DFT results

Nb₃TaB₃C (Cm) was studied in DFT-HSE06, where its density of states within about 0.4 eV of the Fermi level equals 0.253 states/eV per atom and its highest zone-centre vibration of the computed cell equals 646.1 cm⁻¹.